{"formula": "La8GeSe7", "sg": "I4/mmm, No. 139", "case": "neutral hydrogen interstitial, 32 atoms per supercell", "xc": "HISS", "DOS near E_F (about ±0.4 eV) [states/eV per atom]": 0.401}
{"formula": "Ag12Zn3Sn", "sg": "P4/mmm, No. 123", "xc": "SG4", "DOS near E_F (about ±0.4 eV) [states/eV per atom]": 0.288}
{"formula": "TaV3Te8", "sg": "P-6m2, No. 187", "case": "neutral vanadium interstitial, 36 atoms per supercell", "xc": "r2SCAN+D3(BJ)", "DOS near E_F (about ±0.4 eV) [states/eV per atom]": 0.489, "electron spin polarization in an energy window around E_F [%]": 55.65, "net μ_spin per cell [Bohr magnetons]": 16.41, "maximum local spin moment [Bohr magnetons]": 2.372}
{"formula": "RhCu2Al3", "sg": "P-3m1, No. 164", "case": "neutral aluminum vacancy defect (8-fold site), 36 atoms per supercell", "xc": "HSE", "DOS near E_F (about ±0.4 eV) [states/eV per atom]": 0.207}
{"formula": "MAX-phase Ti2GaC", "case": "tin incorporated on the gallium sublattice, on 1 of 8 sublattice sites", "xc": "GGA-PBEsol", "DOS near E_F (about ±0.4 eV) [states/eV per atom]": 0.356}
{"formula": "D022 titanium trialuminide", "xc": "OFR2", "DOS near E_F (about ±0.4 eV) [states/eV per atom]": 0.450}
{"formula": "Hf2TiNbSi8", "sg": "C222, No. 21", "xc": "rev-vdW-DF2", "DOS near E_F (about ±0.4 eV) [states/eV per atom]": 0.273}
{"formula": "La4AsTe3", "sg": "I4/mmm, No. 139", "case": "chlorine incorporated on the tellurium sublattice (site 1 of 2), 16.7% Cl-doped", "xc": "HSE", "DOS near E_F (about ±0.4 eV) [states/eV per atom]": 0.452}
{"formula": "TiTa3Nb2C3", "sg": "P3m1", "case": "Mo substituting for Ta (site 1 of 3), 1 in 12", "xc": "HSE", "DOS near E_F (about ±0.4 eV) [states/eV per atom]": 0.322}
{"formula": "Cr3Si-type Nb3Rh", "case": "molybdenum incorporated on the rhodium sublattice, on 1 of 8 sublattice sites", "xc": "HSE", "DOS near E_F (about ±0.4 eV) [states/eV per atom]": 0.548}
{"formula": "La4As3Se", "sg": "P2/c, No. 13", "case": "neutral selenium vacancy defect, 32 atoms per supercell", "xc": "HSE", "DOS near E_F (about ±0.4 eV) [states/eV per atom]": 0.296}
{"formula": "EuMg2Sb2", "sg": "P-3m1", "case": "neutral Mg vacancy, 30-atom cell", "xc": "GGA-PBEsol", "DOS near E_F (about ±0.4 eV) [states/eV per atom]": 1.640, "electron spin polarization in an energy window around E_F [%]": 94.77, "net μ_spin per cell [Bohr magnetons]": 40.07, "maximum local spin moment [Bohr magnetons]": 6.761}
{"formula": "Pd12AuIn3", "sg": "P4/mmm, No. 123", "case": "germanium incorporated on the indium sublattice (site 2 of 2), on 1 of 6 sublattice sites", "xc": "BEEF-vdW", "DOS near E_F (about ±0.4 eV) [states/eV per atom]": 0.838}
{"formula": "HfZrTaSe6", "case": "freestanding sheet", "xc": "GGA-PBEsol", "DOS near E_F (about ±0.4 eV) [states/eV per atom]": 0.354}
{"formula": "MgLa2InN", "sg": "P4/mmm, No. 123", "xc": "MS1", "DOS near E_F (about ±0.4 eV) [states/eV per atom]": 0.388}
{"formula": "Hf6ZrNbN8", "sg": "P3m1, No. 156", "xc": "r²SCAN", "DOS near E_F (about ±0.4 eV) [states/eV per atom]": 0.246}
{"formula": "MgPt6Al", "sg": "P4/mmm, No. 123", "case": "neutral platinum vacancy defect (next to 4 Mg and 8 Pt), 32 atoms per supercell", "xc": "GGA-PBEsol", "DOS near E_F (about ±0.4 eV) [states/eV per atom]": 0.696}
{"formula": "Y4Ag", "sg": "I4/mmm, No. 139", "case": "neutral silver interstitial, 25 atoms per supercell", "xc": "GGA-PBEsol", "DOS near E_F (about ±0.4 eV) [states/eV per atom]": 1.294}
{"formula": "Ca3LaTi4O12", "sg": "Pm, No. 6", "case": "sulfur incorporated on the oxygen sublattice (site 4 of 8), on 1 of 24 sublattice sites", "xc": "N12", "DOS near E_F (about ±0.4 eV) [states/eV per atom]": 0.261}
{"formula": "Y2Cu7Al", "sg": "P-4m2, No. 115", "case": "iron incorporated on the copper sublattice (site 2 of 5), on 1 of 28 sublattice sites", "xc": "r2SCAN+rVV10", "DOS near E_F (about ±0.4 eV) [states/eV per atom]": 0.517, "electron spin polarization in an energy window around E_F [%]": -5.97, "maximum local spin moment [Bohr magnetons]": 2.960}
{"formula": "CsCd4P2Bi", "sg": "C2/m", "xc": "GGA-PBEsol", "DOS near E_F (about ±0.4 eV) [states/eV per atom]": 0.146}
{"formula": "BaCu2Ge", "sg": "C2/m, No. 12", "xc": "GGA-PBEsol", "DOS near E_F (about ±0.4 eV) [states/eV per atom]": 0.437}
{"formula": "Sc2Cu3Ga", "sg": "R-3m, No. 166", "case": "aluminum incorporated on the gallium sublattice, on 1 of 4 sublattice sites", "xc": "r²SCAN", "DOS near E_F (about ±0.4 eV) [states/eV per atom]": 0.663}
{"formula": "Ti5N2", "sg": "P-1, No. 2", "xc": "r²SCAN", "DOS near E_F (about ±0.4 eV) [states/eV per atom]": 0.635}